{"formula": "L12 VPd3", "case": "+4.5% axial strain in the [001] direction", "xc": "WC", "net moment [μB/atom]": 0.32}